Simulation summary

chalcopyrite ZnSiAs2 (I-42d) by r2SCAN meta-GGA -> lattice constant a 5.606 Å, lattice constant c 10.93 Å, density 4.706 g/cm³, mean distance to the nearest neighbour 2.387 Å, mean distance from As to its 4 nearest neighbours 2.408 Å; vs experiment: a = 5.606, c = 10.886 Å (chalcopyrite, 298 K), density = 4.7 g/cm³ (chalcopyrite)